r2SCAN + SOC run on Bi4BaO6Br2 in No. 139, hole carriers (remark: The undoped crystal's own electrons and holes change the coefficient by 10 μV/K or more up to 10²¹ per cm³ at 300 K, up to 10²¹ at 600 K and up to 10²¹ at 900 K, and the second set's often at heavier doping and lower temperature too. Those values, of which some even have their sign reversed, hang on the overlap, and on giving electrons and holes the same relaxation time. r2SCAN can close a real gap. HSE06 gives these bands a gap of 0.05 eV) finished: Seebeck coefficient α for a doping density of 1e+18/cm³ at 900 K = -16 μV/K, Seebeck coefficient α for a doping density of 1e+19/cm³ at 900 K = -15 μV/K, Seebeck coefficient α for a doping density of 1e+20/cm³ at 900 K = -12 μV/K, Seebeck coefficient α for a doping density of 1e+21/cm³ at 900 K = 12 μV/K
r2SCAN + SOC run on SrSi2 in No. 212, hole carriers (remark: The undoped crystal's own electrons and holes change the coefficient by 10 μV/K or more up to 10²⁰ per cm³ at 300 K, up to 10²⁰ at 600 K and up to 10²⁰ at 900 K, and the second set's often at heavier doping and lower temperature too. Those values hang on the overlap, and on giving electrons and holes the same relaxation time. r2SCAN can close a real gap. HSE06 gives these bands a gap of 0.05 eV) finished: Seebeck coefficient α for a doping density of 1e+18/cm³ at 900 K = 62 μV/K, Seebeck coefficient α for a doping density of 1e+19/cm³ at 900 K = 63 μV/K, Seebeck coefficient α for a doping density of 1e+20/cm³ at 900 K = 72 μV/K, Seebeck coefficient α for a doping density of 1e+21/cm³ at 900 K = 66 μV/K
HSE06 + SOC run on Ag9BS6 in P1, electrons finished: Seebeck coefficient α for a doping density of 1e+18/cm³ at 900 K = -428 μV/K, Seebeck coefficient α for a doping density of 1e+19/cm³ at 900 K = -238 μV/K, Seebeck coefficient α for a doping density of 1e+20/cm³ at 900 K = -88 μV/K
r2SCAN + SOC run on In6Se7 in No. 11, hole carriers (remark: The undoped crystal's own electrons and holes change the coefficient by 10 μV/K or more up to 10¹⁹ per cm³ at 300 K, up to 10¹⁹ at 600 K and up to 10²⁰ at 900 K, and the second set's often at heavier doping and lower temperature too. Those values, of which some even have their sign reversed, hang on the gap, and on giving electrons and holes the same relaxation time. r2SCAN usually makes a gap too narrow. HSE06 gives these bands a gap of 0.30 eV) finished: Seebeck coefficient α for a doping density of 1e+18/cm³ at 900 K = -63 μV/K, Seebeck coefficient α for a doping density of 1e+19/cm³ at 900 K = -28 μV/K, Seebeck coefficient α for a doping density of 1e+20/cm³ at 900 K = 118 μV/K, Seebeck coefficient α for a doping density of 1e+21/cm³ at 900 K = 57 μV/K
HSE06 + SOC run on BeGeN2 in No. 122, CB electrons finished: Seebeck coefficient α for a doping density of 1e+18/cm³ at 900 K = -603 μV/K, Seebeck coefficient α for a doping density of 1e+19/cm³ at 900 K = -406 μV/K, Seebeck coefficient α for a doping density of 1e+20/cm³ at 900 K = -217 μV/K, Seebeck coefficient α for a doping density of 1e+21/cm³ at 900 K = -75 μV/K
HSE06 + SOC run on AlNa3P2 in No. 72, hole carriers finished: Seebeck coefficient α for a doping density of 1e+18/cm³ at 900 K = 787 μV/K, Seebeck coefficient α for a doping density of 1e+19/cm³ at 900 K = 588 μV/K, Seebeck coefficient α for a doping density of 1e+20/cm³ at 900 K = 390 μV/K, Seebeck coefficient α for a doping density of 1e+21/cm³ at 900 K = 193 μV/K
HSE06 + SOC run on Al3InP4 in No. 215, hole carriers finished: Seebeck coefficient α for a doping density of 1e+18/cm³ at 900 K = 738 μV/K, Seebeck coefficient α for a doping density of 1e+19/cm³ at 900 K = 540 μV/K, Seebeck coefficient α for a doping density of 1e+20/cm³ at 900 K = 343 μV/K, Seebeck coefficient α for a doping density of 1e+21/cm³ at 900 K = 159 μV/K
r2SCAN + SOC run on Ti3MgLa2Sr2O12 in No. 1, hole carriers finished: Seebeck coefficient α for a doping density of 1e+18/cm³ at 900 K = 820 μV/K, Seebeck coefficient α for a doping density of 1e+19/cm³ at 900 K = 621 μV/K, Seebeck coefficient α for a doping density of 1e+20/cm³ at 900 K = 424 μV/K, Seebeck coefficient α for a doping density of 1e+21/cm³ at 900 K = 232 μV/K
HSE06 + SOC run on Cu2MgSiTe4 in I-42m, electrons finished: Seebeck coefficient α for a doping density of 1e+18/cm³ at 900 K = -617 μV/K, Seebeck coefficient α for a doping density of 1e+19/cm³ at 900 K = -421 μV/K, Seebeck coefficient α for a doping density of 1e+20/cm³ at 900 K = -238 μV/K, Seebeck coefficient α for a doping density of 1e+21/cm³ at 900 K = -109 μV/K
r2SCAN + SOC run on PbCuTb in No. 186, CB electrons (remark: The undoped crystal's own electrons and holes change the coefficient by 10 μV/K or more up to 10²¹ per cm³ at 300 K, up to 10²¹ at 600 K and up to 10²¹ at 900 K, and the second set's often at heavier doping and lower temperature too. Those values hang on the overlap, and on giving electrons and holes the same relaxation time. r2SCAN can close a real gap. In the DFT code and without spin-orbit coupling, HSE06 gives these bands no gap) finished: Seebeck coefficient α for a doping density of 1e+18/cm³ at 900 K = -34 μV/K, Seebeck coefficient α for a doping density of 1e+19/cm³ at 900 K = -35 μV/K, Seebeck coefficient α for a doping density of 1e+20/cm³ at 900 K = -36 μV/K, Seebeck coefficient α for a doping density of 1e+21/cm³ at 900 K = -43 μV/K
HSE06 + SOC run on perovskite BiSrO3, CB electrons finished: Seebeck coefficient α for a doping density of 1e+18/cm³ at 900 K = -537 μV/K, Seebeck coefficient α for a doping density of 1e+19/cm³ at 900 K = -367 μV/K, Seebeck coefficient α for a doping density of 1e+20/cm³ at 900 K = -200 μV/K, Seebeck coefficient α for a doping density of 1e+21/cm³ at 900 K = -89 μV/K
r2SCAN + SOC run on FeAs2 in Pnnm, electrons (remark: The undoped crystal's own electrons and holes change the coefficient by 10 μV/K or more up to 10¹⁹ per cm³ at 600 K and up to 10²⁰ at 900 K, and the second set's often at heavier doping and lower temperature too. Those values hang on the gap, and on giving electrons and holes the same relaxation time. r2SCAN usually makes a gap too narrow. HSE06 gives these bands a gap of 1.29 eV) finished: Seebeck coefficient α for a doping density of 1e+18/cm³ at 900 K = -109 μV/K, Seebeck coefficient α for a doping density of 1e+19/cm³ at 900 K = -137 μV/K, Seebeck coefficient α for a doping density of 1e+20/cm³ at 900 K = -279 μV/K, Seebeck coefficient α for a doping density of 1e+21/cm³ at 900 K = -194 μV/K